Calculations on Th3HfO8 in P21/c with DFT-r2SCAN yield a crystallographic density D_x of 9.81 g/cm^3, an energy relative to competing phases of 39 meV atom⁻¹ and a cohesive energy E_c of 7.96 eV/atom.
Calculations on RaNiP2O7 in P21/c with r2SCAN+U yield a crystallographic density D_x of 4.97 g/cm^3 and an energy relative to competing phases of 20 meV atom⁻¹.
With DFT-r2SCAN, we obtain for RhRu3Te8 in R-3 a crystallographic density D_x of 8.83 g/cm^3, an energy relative to competing phases of 20 meV atom⁻¹, a cohesive energy E_c of 3.94 eV/atom and a D(E_F) of 0.39 per eV per atom.
With r2SCAN+rVV10, we obtain for Zr5TiO12 in Pc a crystallographic density D_x of 5.59 g/cm^3 and a cohesive energy E_c of 7.55 eV/atom.
With r2SCAN+rVV10, we obtain for Na7Ba8AgTe8F8 in P-42m a crystallographic density D_x of 4.94 g/cm^3 and a cohesive energy E_c of 4.24 eV/atom.
Calculations on Nb5C4 in I4/m with DFT-r2SCAN yield a crystallographic density D_x of 7.66 g/cm^3, an energy relative to competing phases of 27 meV atom⁻¹, a cohesive energy E_c of 7.62 eV/atom and a D(E_F) of 0.36 per eV per atom.
With DFT-r2SCAN, we obtain for ZnAl2SiP4 in I-42m a crystallographic density D_x of 2.85 g/cm^3, an energy relative to competing phases of 5 meV atom⁻¹ and a cohesive energy E_c of 3.93 eV/atom.
With r2SCAN+rVV10, we obtain for 1T-manganese dioxide a crystallographic density D_x of 4.64 g/cm^3 and a cohesive energy E_c of 5.04 eV/atom. Experimentally, MnO2 (phase not stated) has a density of 4.83 g/cm³ (293 K) and a cohesive energy of 1299.1 kJ/mol (298.15 K, atomisation enthalpy at 298 K).
With r2SCAN+rVV10, we obtain for RbNaNi2Rh2AlSi3 in Pmm2 a crystallographic density D_x of 4.95 g/cm^3, a cohesive energy E_c of 4.59 eV/atom and a D(E_F) of 0.556 per eV per atom.
Calculations on NbCo4Zn4 in I4/mmm with DFT-r2SCAN yield a crystallographic density D_x of 8.42 g/cm^3, an energy relative to competing phases of 81 meV atom⁻¹, a cohesive energy E_c of 3.51 eV/atom and a D(E_F) of 0.43 per eV per atom.
With DFT-r2SCAN, we obtain for Ba2AcZr3AsO8 in P4mm a crystallographic density D_x of 6.47 g/cm^3, an energy relative to competing phases of 86 meV atom⁻¹ and a cohesive energy E_c of 6.64 eV/atom.
Calculations on GaVO4 (gallium vanadate) in Immm with DFT-r2SCAN yield a crystallographic density D_x of 4.55 g/cm^3 and a cohesive energy E_c of 5.42 eV/atom.